Within r²SCAN, SrMgF₄ (strontium magnesium fluoride) (space group Cmc2₁, #36) is found to have a modulus of rigidity (G) of 36 GPa and an E of 92 GPa.
Within r²SCAN, ScFe2P (space group Fm-3m) is found to have a modulus of rigidity (G) of 110 GPa and an E of 282 GPa.
Zn₃Ni₄Mg (space group I4/mmm, #139) was studied in r²SCAN, where its modulus of rigidity (G) equals 62 GPa and its E equals 163 GPa.
Ni₃Co (space group Pmma, #51) was studied in r²SCAN, where its modulus of rigidity (G) equals 93 GPa and its E equals 245 GPa.
GeSiO₄ (space group P2/c, #13) was studied in r²SCAN, where its modulus of rigidity (G) equals 186 GPa and its E equals 460 GPa.
Zr₇CN₈ (space group P1̄, #2) was studied in r²SCAN, where its modulus of rigidity (G) equals 112 GPa and its E equals 281 GPa.
Pa2InSb (space group I4/mmm) was studied in r²SCAN, where its modulus of rigidity (G) equals 46 GPa and its E equals 117 GPa.
Within GGA-PBEsol, Co3Zn3C (space group Fd-3m) is found to have a modulus of rigidity (G) of 75 GPa and an E of 200 GPa.
Within r²SCAN, Ti3Ga2 (space group I4/mmm) is found to have a modulus of rigidity (G) of 67 GPa and an E of 170 GPa.
Within r2SCAN+U, Mn₂O₃ (manganese sesquioxide) (space group C2/c, #15) is found to have a modulus of rigidity (G) of 79 GPa and an E of 205 GPa.
BePt₄Pd₆Co₄ (space group I4/mmm, #139) was studied in r²SCAN, where its modulus of rigidity (G) equals 73 GPa and its E equals 195 GPa.
CrMnBO₄ (space group Pnma, #62) was studied in r2SCAN+U, where its modulus of rigidity (G) equals 86 GPa and its E equals 220 GPa.
Hg₂Li₃NaO₄ (space group C222, #21) was studied in r²SCAN, where its modulus of rigidity (G) equals 12 GPa and its E equals 32 GPa.
Within r²SCAN, GaIn₂MnTi₄ (space group P4/mmm, #123) is found to have a modulus of rigidity (G) of 69.4 GPa and an E of 170 GPa.
Co₃Cu₂O₅ (space group P3m1, #156) was studied in r²SCAN, where its modulus of rigidity (G) equals 68 GPa and its E equals 181 GPa.
Within r²SCAN, Ti3CrFe2N (space group Fd-3m) is found to have a modulus of rigidity (G) of 125 GPa and an E of 307 GPa.
Within r2SCAN+U, GaFe₃O₆ (space group Pna2₁, #33) is found to have a modulus of rigidity (G) of 75 GPa and an E of 199 GPa.
Al₈Fe₃Mn (space group P4₂/mnm, #136) (NM calculation) was studied in r²SCAN, where its modulus of rigidity (G) equals 105 GPa and its E equals 258 GPa.
Within r²SCAN, Ni₂Mn₃Y (space group P6/mmm, #191) is found to have a modulus of rigidity (G) of 61 GPa and an E of 152 GPa.
Within r²SCAN, Ni₃V₂Si (space group P6₃/mmc, #194) is found to have a modulus of rigidity (G) of 121 GPa and an E of 306 GPa.
YAlO₃ (yttrium orthoaluminate) (space group Pnma, #62) was studied in r²SCAN, where its modulus of rigidity (G) equals 125.4 GPa and its E equals 314 GPa.
Within r²SCAN, A-lanthana is found to have a modulus of rigidity (G) of 43 GPa and an E of 115 GPa.
Au₆Pd₂CoMg₉ (space group P3̄1m, #162) was studied in r²SCAN, where its modulus of rigidity (G) equals 35 GPa and its E equals 92 GPa.
Within r2SCAN+U, CaNiO2 (space group Pmmn) is found to have a modulus of rigidity (G) of 68 GPa and an E of 174 GPa.
Fe₂BaS₄ (space group I422, #97) was studied in r²SCAN, where its modulus of rigidity (G) equals 20 GPa and its E equals 50 GPa.
RuFeGe (space group Pnma, #62) was studied in r²SCAN, where its modulus of rigidity (G) equals 59 GPa and its E equals 162 GPa.
Within r²SCAN, Li2BeTiO4 (space group I-4) is found to have a modulus of rigidity (G) of 53 GPa and an E of 136 GPa.
Within r²SCAN, Sc₅YN₆ (space group C2/m, #12) is found to have a modulus of rigidity (G) of 156 GPa and an E of 373 GPa.
Within r2SCAN+rVV10, Ba2Zn11Mn2As2Te6Se6 (space group P2221) is found to have a modulus of rigidity (G) of 27 GPa and an E of 70 GPa.
HoAgO2 (space group R-3m) was studied in r²SCAN, where its modulus of rigidity (G) equals 31 GPa and its E equals 87 GPa.
Ga₂CrV₄Ti (space group P4₂/mcm, #132) was studied in r²SCAN, where its modulus of rigidity (G) equals 76 GPa and its E equals 189 GPa.
Within r²SCAN, Ga₂Ir₃Mn (space group P3̄m1, #164) is found to have a modulus of rigidity (G) of 103 GPa and an E of 271 GPa.